Relaxed structures from a DFT study of Mn on In's site at the In core of the Lomer edge dislocation in InP (F-43m)

They can include metastable forms and reference structures, such as a clean host or a free molecule. Learned potentials proposed many of the starting structures, and made any amorphous part.

The defect in the dipole's cell (In279MnP280, charge +3, net moment 3 μB), relaxed in r2SCAN:
560
Lattice="20.6708 -20.9767 -2.0937 20.6722 20.9767 2.0832 0 0 16.707" pbc="T T T"
In 20.703 -18.757 -0.008
P 18.731 -17.206 -0.006
P 22.861 -17.247 -0.007
In 21.264 -12.767 -0.007
In 25.4 -12.793 -0.008
In 17.217 -12.653 -0.007
In 13.138 -12.458 -0.006
P 23.348 -11.257 -0.008
P 27.553 -11.337 -0.007
P 19.281 -11.194 -0.007
P 11.027 -11.101 -0.007
P 15.237 -11.105 -0.01
In 8.932 -6.964 -0.008
In 13.132 -6.934 -0.026
In 17.203 -6.826 -0.014
In 21.209 -6.736 -0.01
In 25.363 -6.731 -0.007
In 29.586 -6.643 -0.008
In 33.806 -6.645 -0.009
P 11.024 -5.599 -0.01
P 6.942 -5.442 -0.02
P 15.122 -5.4 -0.049
P 19.127 -5.216 -0.015
P 23.24 -5.222 -0.006
P 27.416 -5.17 -0.008
P 35.976 -5.172 -0.009
P 31.696 -5.055 -0.009
In 9.663 -1.142 -0.036
In 12.392 -1.139 -0.035
In 16.351 -0.858 -0.048
In 1.558 -0.761 -0.002
In 5.702 -0.834 -0.009
In 20.489 -0.765 -0.008
In 24.693 -0.735 -0.007
In 38.698 -0.733 -0.011
In 28.972 -0.648 -0.008
In 34.419 -0.646 -0.009
P 9.112 -2.646 1.988
P 12.929 -2.648 1.989
In 13.511 2.038 2.042
P 20.225 -20.199 2.083
In 23.124 -15.771 2.082
In 19.006 -15.742 2.082
P 25.283 -14.304 2.081
P 21.11 -14.241 2.082
P 17.12 -14.08 2.083
In 23.368 -9.755 2.08
In 27.551 -9.785 2.081
In 11.032 -9.701 2.077
In 15.236 -9.712 2.079
In 19.3 -9.748 2.08
P 8.914 -8.354 2.081
P 13.14 -8.33 2.067
P 17.267 -8.242 2.078
P 21.314 -8.213 2.079
P 25.451 -8.25 2.081
P 29.622 -8.197 2.08
In 11.02 -4.251 2.094
In 7.017 -4.047 2.071
In 15.03 -4.04 2.065
In 18.913 -3.769 2.079
In 23.025 -3.739 2.082
In 27.268 -3.66 2.081
In 36.124 -3.661 2.079
In 31.696 -3.507 2.08
P 5.255 -2.277 2.081
P 16.79 -2.269 2.072
P 20.883 -2.217 2.081
P 25.049 -2.204 2.082
P 38.342 -2.204 2.078
P 29.367 -2.114 2.081
P 34.025 -2.113 2.079
In 8.533 2.049 2.051
In 4.215 2.205 2.076
In 17.823 2.196 2.074
In 22.012 2.213 2.081
In 26.107 2.249 2.082
In 37.286 2.252 2.078
In 29.921 2.756 2.08
In 33.473 2.759 2.079
P 11.021 3.238 2.078
P 6.475 3.62 2.091
P 15.566 3.613 2.09
P 19.851 3.718 2.083
P 23.987 3.763 2.083
P 27.813 4.07 2.081
P 35.58 4.073 2.079
P 31.696 4.471 2.08
In 8.945 8.034 2.085
In 13.098 8.031 2.084
In 17.314 8.17 2.082
In 21.445 8.187 2.077
In 25.5 8.313 2.079
In 29.587 8.52 2.079
P 11.023 9.621 2.085
P 15.164 9.633 2.084
P 19.367 9.706 2.082
P 23.428 9.763 2.079
P 27.48 9.862 2.077
In 25.516 14.133 2.078
In 17.358 14.241 2.084
In 21.508 14.228 2.083
P 23.592 15.746 2.079
P 19.482 15.752 2.082
In 20.703 -18.756 4.173
P 18.73 -17.205 4.171
P 22.861 -17.247 4.171
In 21.263 -12.765 4.17
In 25.399 -12.793 4.17
In 17.216 -12.651 4.171
In 13.137 -12.455 4.172
P 23.347 -11.256 4.17
P 27.553 -11.337 4.169
P 19.28 -11.191 4.17
P 11.031 -11.091 4.172
P 15.237 -11.102 4.171
In 8.916 -6.973 4.173
In 13.128 -6.966 4.171
In 17.202 -6.832 4.171
In 21.211 -6.741 4.17
In 25.363 -6.731 4.17
In 29.586 -6.643 4.169
In 33.806 -6.645 4.168
P 11.019 -5.619 4.173
P 6.937 -5.438 4.174
P 15.105 -5.428 4.17
P 19.128 -5.223 4.17
P 23.239 -5.221 4.17
P 27.417 -5.171 4.169
P 35.975 -5.173 4.167
P 31.696 -5.056 4.168
In 9.082 -1.52 4.175
In 12.958 -1.521 4.174
In 1.542 -0.768 4.176
In 5.631 -0.833 4.175
In 16.408 -0.832 4.172
In 20.502 -0.771 4.172
In 24.697 -0.735 4.17
In 38.695 -0.734 4.166
In 28.974 -0.648 4.169
In 34.419 -0.646 4.167
P 7.944 0.663 4.175
P 14.095 0.662 4.174
P 3.723 0.775 4.175
P 18.321 0.772 4.174
P 22.492 0.774 4.172
P 26.705 0.83 4.17
P 36.687 0.832 4.166
P 30.581 1.377 4.168
P 32.813 1.379 4.168
In 11.022 4.841 4.174
In 6.661 5.128 4.175
In 15.379 5.119 4.174
In 19.587 5.193 4.174
In 23.713 5.226 4.171
In 27.701 5.503 4.169
In 35.695 5.504 4.167
In 31.698 5.822 4.168
P 8.922 6.462 4.174
P 13.121 6.459 4.174
P 17.43 6.662 4.174
P 21.604 6.721 4.173
P 25.598 6.888 4.169
P 29.594 7.136 4.169
P 33.802 7.135 4.167
In 11.024 11.185 4.174
In 15.168 11.185 4.173
In 19.348 11.208 4.173
In 23.41 11.207 4.171
In 27.481 11.254 4.167
P 17.268 12.72 4.172
P 25.444 12.716 4.168
P 13.098 12.777 4.173
P 21.401 12.75 4.171
In 19.693 17.235 4.171
In 23.801 17.203 4.169
P 21.835 18.759 4.168
P 20.229 -20.202 6.259
In 23.123 -15.771 6.26
In 19.005 -15.742 6.26
P 25.284 -14.307 6.258
P 21.109 -14.241 6.259
P 17.119 -14.08 6.26
In 23.367 -9.754 6.259
In 27.551 -9.785 6.258
In 11.032 -9.702 6.266
In 15.236 -9.712 6.263
In 19.301 -9.749 6.261
P 8.914 -8.353 6.267
P 13.14 -8.331 6.274
P 17.268 -8.243 6.263
P 21.314 -8.213 6.261
P 25.451 -8.249 6.258
P 29.622 -8.197 6.258
In 11.02 -4.251 6.253
In 7.017 -4.047 6.277
In 15.03 -4.041 6.276
In 18.913 -3.77 6.263
In 23.025 -3.739 6.259
In 27.267 -3.66 6.258
In 36.124 -3.661 6.256
In 31.696 -3.507 6.257
P 5.255 -2.277 6.269
P 16.79 -2.27 6.271
P 20.883 -2.218 6.263
P 25.049 -2.204 6.259
P 38.342 -2.205 6.255
P 29.367 -2.114 6.257
P 34.025 -2.114 6.256
In 8.533 2.049 6.298
In 13.511 2.037 6.305
In 4.214 2.205 6.275
In 17.822 2.194 6.274
In 22.013 2.213 6.262
In 26.107 2.249 6.259
In 37.285 2.252 6.255
In 29.921 2.756 6.256
In 33.473 2.759 6.256
P 11.021 3.238 6.271
P 6.474 3.62 6.259
P 15.566 3.612 6.259
P 19.851 3.716 6.265
P 23.987 3.763 6.26
P 27.813 4.071 6.257
P 35.58 4.073 6.255
P 31.696 4.472 6.256
In 8.945 8.034 6.263
In 13.098 8.031 6.264
In 17.315 8.17 6.265
In 21.445 8.187 6.269
In 25.5 8.313 6.259
In 29.591 8.526 6.256
P 11.023 9.621 6.263
P 15.164 9.633 6.263
P 19.367 9.706 6.264
P 23.429 9.764 6.263
P 27.48 9.863 6.258
In 25.513 14.133 6.257
In 17.356 14.24 6.261
In 21.505 14.227 6.259
P 23.588 15.745 6.259
P 19.48 15.751 6.26
P 9.112 -2.646 6.36
P 12.929 -2.649 6.358
In 20.704 -18.757 8.347
P 22.862 -17.251 8.347
P 18.73 -17.207 8.347
In 21.264 -12.766 8.348
In 25.399 -12.793 8.346
In 17.216 -12.652 8.349
In 13.137 -12.457 8.35
P 23.347 -11.256 8.347
P 27.552 -11.336 8.346
P 19.281 -11.194 8.348
In 25.363 -6.731 8.346
In 29.585 -6.642 8.346
In 33.806 -6.644 8.345
P 23.239 -5.222 8.347
P 27.416 -5.17 8.347
P 35.975 -5.172 8.345
P 31.696 -5.055 8.345
In 24.693 -0.736 8.347
In 38.698 -0.733 8.343
In 28.972 -0.648 8.346
In 34.419 -0.646 8.344
P 18.294 0.739 8.349
P 22.488 0.769 8.348
P 26.703 0.829 8.347
P 36.688 0.831 8.343
P 30.579 1.376 8.344
P 32.812 1.378 8.344
In 27.698 5.502 8.345
In 35.694 5.504 8.344
In 31.696 5.822 8.344
P 25.594 6.885 8.349
P 29.591 7.135 8.343
P 33.8 7.135 8.343
In 23.414 11.214 8.349
In 27.482 11.255 8.348
P 25.447 12.72 8.349
P 21.402 12.753 8.349
In 19.693 17.235 8.348
In 23.801 17.203 8.349
P 21.835 18.758 8.35
P 11.026 -11.101 8.351
P 15.237 -11.104 8.352
In 8.932 -6.963 8.356
In 13.13 -6.936 8.367
In 17.204 -6.828 8.354
In 21.209 -6.737 8.351
P 11.024 -5.598 8.357
P 6.942 -5.441 8.37
P 15.122 -5.406 8.387
P 19.127 -5.218 8.356
In 9.663 -1.142 8.384
In 12.392 -1.14 8.383
In 16.35 -0.863 8.393
In 1.558 -0.761 8.354
In 5.702 -0.834 8.358
In 20.488 -0.766 8.353
P 7.918 0.639 8.36
P 14.138 0.638 8.37
P 3.748 0.75 8.353
In 11.019 4.849 8.359
In 6.66 5.12 8.353
In 15.376 5.107 8.356
In 19.573 5.168 8.368
In 23.708 5.221 8.351
P 8.918 6.464 8.351
P 13.123 6.459 8.352
P 17.427 6.654 8.354
P 21.591 6.704 8.361
In 11.023 11.185 8.351
In 15.167 11.187 8.351
In 19.348 11.212 8.351
P 17.267 12.722 8.35
P 13.097 12.778 8.351
P 20.24 -20.204 10.436
In 23.124 -15.773 10.435
In 19.006 -15.743 10.436
P 25.281 -14.303 10.435
P 21.11 -14.243 10.435
P 17.12 -14.083 10.436
In 23.368 -9.754 10.436
In 27.55 -9.785 10.434
In 11.03 -9.706 10.441
In 15.235 -9.708 10.441
In 19.302 -9.75 10.437
P 8.918 -8.349 10.445
P 13.135 -8.335 10.447
P 17.271 -8.245 10.441
P 21.314 -8.213 10.438
P 25.451 -8.249 10.435
P 29.622 -8.197 10.434
In 11.024 -4.192 10.431
In 18.876 -3.741 10.435
In 23.019 -3.74 10.436
In 27.264 -3.659 10.435
In 36.126 -3.66 10.433
In 31.696 -3.506 10.434
P 9.109 -2.602 10.407
P 12.947 -2.611 10.398
P 5.261 -2.268 10.446
P 20.877 -2.224 10.435
P 25.043 -2.205 10.436
P 38.345 -2.204 10.432
P 29.364 -2.114 10.435
P 34.026 -2.113 10.433
In 8.526 2.049 10.442
In 4.215 2.2 10.44
In 22.001 2.202 10.44
In 26.101 2.247 10.435
In 37.285 2.251 10.431
In 29.917 2.756 10.432
In 33.47 2.758 10.433
P 11.015 3.237 10.437
P 6.469 3.62 10.444
P 15.559 3.606 10.444
P 23.976 3.756 10.439
P 27.808 4.069 10.433
P 35.578 4.072 10.432
P 31.693 4.471 10.432
In 8.944 8.035 10.44
In 13.098 8.03 10.441
In 17.313 8.173 10.439
In 21.446 8.194 10.44
In 25.5 8.315 10.437
In 29.586 8.52 10.434
P 11.023 9.621 10.439
P 15.163 9.635 10.439
P 19.366 9.708 10.438
P 23.43 9.767 10.437
P 27.48 9.863 10.438
In 25.517 14.135 10.44
In 17.357 14.242 10.438
In 21.508 14.23 10.438
P 23.592 15.747 10.439
P 19.482 15.753 10.438
In 7.046 -4.013 10.454
In 15.05 -3.949 10.469
In 13.503 2.022 10.466
In 17.777 2.133 10.458
P 19.816 3.67 10.461
P 16.822 -2.168 10.555
In 20.704 -18.758 12.524
P 22.862 -17.251 12.523
P 18.731 -17.208 12.524
In 21.265 -12.767 12.523
In 25.399 -12.793 12.524
In 17.218 -12.654 12.525
In 13.137 -12.46 12.525
P 23.348 -11.257 12.524
P 27.553 -11.336 12.523
P 19.282 -11.196 12.524
P 11.026 -11.105 12.526
P 15.238 -11.109 12.525
In 8.942 -6.947 12.527
In 13.117 -6.924 12.525
In 17.206 -6.818 12.524
In 21.202 -6.731 12.524
In 25.361 -6.731 12.523
In 29.585 -6.643 12.522
In 33.806 -6.644 12.522
P 11.023 -5.567 12.527
P 6.942 -5.438 12.529
P 15.117 -5.411 12.524
P 19.127 -5.206 12.524
P 23.238 -5.222 12.524
P 27.416 -5.17 12.523
P 35.976 -5.172 12.521
P 31.696 -5.055 12.522
In 9.591 -1.323 12.528
In 12.561 -1.307 12.526
In 1.572 -0.762 12.529
In 5.734 -0.825 12.528
Mn 16.254 -0.825 12.525
In 20.439 -0.789 12.526
In 24.673 -0.739 12.524
In 38.703 -0.733 12.52
In 28.965 -0.647 12.522
In 34.42 -0.646 12.521
P 8.003 0.619 12.528
P 14.159 0.622 12.528
P 18.155 0.604 12.532
P 3.77 0.751 12.529
P 22.447 0.753 12.525
P 26.687 0.825 12.523
P 36.691 0.83 12.519
P 30.575 1.377 12.521
P 32.809 1.377 12.521
In 11.016 4.841 12.527
In 6.657 5.127 12.528
In 15.38 5.112 12.528
In 19.577 5.181 12.527
In 23.707 5.223 12.525
In 27.697 5.5 12.522
In 35.694 5.502 12.52
In 31.695 5.82 12.521
P 8.918 6.464 12.528
P 13.121 6.457 12.527
P 17.428 6.661 12.527
P 21.595 6.711 12.526
P 25.593 6.884 12.523
P 29.59 7.131 12.521
P 33.8 7.131 12.52
In 11.023 11.185 12.527
In 15.167 11.187 12.527
In 19.347 11.212 12.526
In 23.413 11.213 12.525
In 27.486 11.259 12.526
P 17.267 12.723 12.527
P 25.446 12.717 12.527
P 13.097 12.778 12.527
P 21.402 12.753 12.526
In 19.699 17.238 12.526
In 23.812 17.21 12.527
P 21.841 18.761 12.525
P 16.825 -2.162 14.497
P 20.23 -20.202 14.613
In 23.124 -15.772 14.61
In 19.007 -15.744 14.612
P 25.284 -14.308 14.612
P 21.11 -14.242 14.612
P 17.121 -14.083 14.613
In 19.302 -9.75 14.612
In 23.367 -9.754 14.611
In 27.551 -9.785 14.611
In 11.03 -9.706 14.611
In 15.235 -9.708 14.609
P 8.919 -8.35 14.609
P 13.135 -8.335 14.603
P 17.271 -8.246 14.608
P 21.314 -8.212 14.61
P 25.452 -8.249 14.612
P 29.622 -8.197 14.611
In 11.023 -4.193 14.623
In 7.045 -4.013 14.603
In 15.05 -3.943 14.572
In 18.878 -3.741 14.612
In 23.02 -3.74 14.612
In 27.265 -3.659 14.61
In 36.126 -3.66 14.609
In 31.696 -3.506 14.61
P 9.109 -2.603 14.65
P 5.26 -2.268 14.611
P 20.879 -2.223 14.616
P 25.044 -2.205 14.612
P 38.345 -2.204 14.608
P 29.365 -2.113 14.61
P 34.026 -2.113 14.609
In 8.526 2.05 14.615
In 13.505 2.023 14.588
In 17.781 2.138 14.598
In 4.215 2.2 14.618
In 22.001 2.203 14.61
In 26.101 2.246 14.612
In 37.285 2.251 14.608
In 29.917 2.755 14.61
In 33.47 2.758 14.609
P 11.016 3.237 14.618
P 6.469 3.62 14.612
P 15.56 3.607 14.612
P 19.819 3.673 14.594
P 23.976 3.756 14.61
P 27.808 4.067 14.61
P 35.578 4.071 14.608
P 31.693 4.471 14.609
In 8.944 8.035 14.615
In 13.098 8.03 14.614
In 17.313 8.173 14.615
In 21.446 8.193 14.612
In 25.499 8.314 14.611
In 29.586 8.518 14.61
P 11.023 9.621 14.616
P 15.163 9.635 14.615
P 19.366 9.708 14.615
P 23.43 9.766 14.612
P 27.48 9.86 14.611
In 25.519 14.139 14.612
In 17.358 14.243 14.615
In 21.509 14.23 14.613
P 23.592 15.748 14.613
P 19.483 15.753 14.614
P 12.944 -2.61 14.657
P 7.918 0.639 16.696
P 14.138 0.639 16.685
P 18.296 0.743 16.707
P 3.748 0.75 16.705
P 22.489 0.77 16.702
P 26.703 0.83 16.701
P 36.688 0.832 16.697
P 30.58 1.376 16.698
P 32.812 1.379 16.698
In 11.019 4.849 16.696
In 6.661 5.12 16.703
In 15.377 5.108 16.699
In 19.574 5.17 16.686
In 23.707 5.221 16.699
In 27.697 5.499 16.699
In 35.695 5.502 16.697
In 31.696 5.82 16.698
P 8.918 6.464 16.704
P 13.123 6.46 16.703
P 17.427 6.655 16.701
P 21.591 6.705 16.693
P 25.593 6.883 16.698
P 29.59 7.131 16.698
P 33.801 7.131 16.697
In 11.024 11.185 16.704
In 15.167 11.187 16.703
In 19.348 11.212 16.702
In 23.413 11.212 16.7
In 27.486 11.259 16.696
P 17.267 12.722 16.703
P 25.446 12.717 16.698
P 13.097 12.778 16.704
P 21.402 12.752 16.701
In 19.699 17.238 16.702
In 23.811 17.21 16.699
P 21.841 18.761 16.7
